When Cu incorporated on the Rh sublattice (Cu$_{Rh}$) (site 2 of 2) in La$_{8}$Rh$_{5}$Ag intermetallic (space group I$\bar{4}$, no. 82) (site fraction 1/10) is calculated with rev-vdW-DF2, the density of electronic states g(E) within roughly 0.4 eV on either side of the Fermi level is 0.721 states/eV per atom.

When a nanosheet of barium bismuth oxide (BaBi$_{2}$O$_{4}$) (space group R$\bar{3}$m, no. 166) (number of layers: 1) is calculated with r²SCAN+rVV10, the ionisation energy is 4.8 eV.

We ran DFT-PBEsol on the (11$\bar{2}$0) surface of SrRhO$_{6}$I (space group P312, no. 149) (10.4 Å thick) and found that its specific surface energy is 1.0 J/m2.

When Ba$_{6}$Au$_{3}$Cu$_{9}$Zn$_{2}$As$_{10}$ (space group P1, no. 1) (middle dopant pair) is calculated with DFT-PBEsol, the density of electronic states g(E) within roughly 0.4 eV on either side of the Fermi level is 0.293 states/eV per atom.

When chromium sulfide (CrS$_{2}$) (space group R3m, no. 160) is calculated with PET-MAD-S 1.6+D3(BJ) (machine-learned potential), the V/N is 17 A^3/atom.

We ran DFT-r2SCAN on an AuKCl2(11-20) slab (space group P6_3/mmc, no. 194) (thickness t = 7.4 Å) and found that its specific surface energy is 0.1 J/m2.

When a neutral La monovacancy (V$_{La}$) in lanthanum copper oxide (LaCuO$_{3}$) (space group P2$_{1}$/c, no. 14) (supercell of 40 atoms) is calculated with r²SCAN+D4, the total magnetization of the cell is 3 Bohr magnetons and the highest spin moment of any atom is 0.546 Bohr magnetons.

We ran DFT-r2SCAN on K2Pb2AsSb (space group P3m1) and found that its unit cell dimension a is 4.452 Å and its length of lattice vector c is 12.52 Å.